ωB97X-D3(BJ) gives gaseous Zr(NCO)(OMe)3⁺ (doublet, cation of: (isocyanato)trimethoxozirconium) a Zr-N distance of 2.022 Å, a shortest Zr-O distance (center to ligand) of 1.874 Å, a longest Zr-O distance (center to ligand) of 2.222 Å, a smallest N-Zr-O angle of 102 degrees, a largest N-Zr-O angle of 114 degrees and a smallest O-Zr-O angle of 105 degrees.

ωB97X-D3(BJ) gives gaseous Zr(NEtMe)2 (name: bis(ethylmethylamido)zirconium) (remark: a ground state's spin is unsure) a Zr-N distance (center to ligand) of 2.011 Å and a N-Zr-N angle of 127 degrees.

ωB97X-D3(BJ) predicts that the gas-phase reaction Zr(N(CH3)2)4 + cyclo[NHSiH2NHSiH2] → Zr(cyclo[NSiH2NHSiH2])(N(CH3)2)3 + HN(CH3)2 (second reactant: a molecular model of a silazane ring of two Si; surface modeled: silicon nitride) has a Zr-N distance (reacting bond in the first reactant) of 2.05 Å, a Zr-N Mayer bond order (reacting bond in the first reactant) of 0.90 and a Hirshfeld charge on the Zr in the first reactant of 0.67 e.

PBE0-D3(BJ) predicts that gaseous Zr(NMe2)2 (remark: a ground state's spin is unsure) has a Zr-N distance (centre to ligand) of 2.000 Å, an intrinsic atomic orbital charge on the central Zr of 0.53 e and a Bader charge on the central Zr of 1.20 e.

ωB97X-D3(BJ) predicts that gaseous Zr(NH2)3⁺ (singlet, cation of: triamidozirconium) has a Zr-N distance (center to ligand) of 1.985 Å and a N-Zr-N angle of 119 degrees.

ωB97X-D3(BJ) predicts that the transition state of the gas-phase reaction Zr(N(CH3)2)4 + Si(NH2)4 → Zr(NHSi(NH2)3)(N(CH3)2)3 + HN(CH3)2 (singlet path; second reactant: a molecular model of an amino group; surface modeled: silicon nitride) (remark: another of the model's groups binds in the highest saddle, which may lie too low) has a Zr-N distance (breaking bond) of 2.35 Å, a Zr-N Mayer bond order (breaking bond) of 0.47, a H-N distance (breaking bond) of 1.21 Å, a H-N Mayer bond order (breaking bond) of 0.53, a Zr-N distance (forming bond) of 2.42 Å and a Zr-N Mayer bond order (forming bond) of 0.41.

B3LYP-D4/C-PCM gives the first transition state in the aqueous cleavage of the Zr-N bond of Zr(OH)3-NH2 (a cluster model of the oxidised surface of a nitride of Zr) by HCl (3 further explicit waters, etchant at 1 mol/L, its parts already together, a path on which the metal first binds the new group; at this point: Zr-Cl forms) a Zr-N distance (bond to the leaving group) of 2.345 Å, a magnitude of the imaginary frequency of 52 cm-1, a Zr-Cl distance (forming bond) of 3.393 Å and an angle between the forming bond and the bond to the leaving group of 67 degrees.

B3LYP-D4/C-PCM predicts that the first transition state in the aqueous cleavage of the Zr-N bond of Zr(OH)3-NH2 (a cluster model of the oxidised surface of a nitride of Zr) by F⁻ (3 further explicit waters, etchant at 1 mol/L, a path on which the metal first binds the new group; at this point: Zr-F forms) has a Zr-N distance (bond to the leaving group) of 2.425 Å, a magnitude of the imaginary frequency of 104 cm-1, a Zr-F distance (forming bond) of 3.070 Å and an angle between the forming bond and the bond to the leaving group of 80 degrees.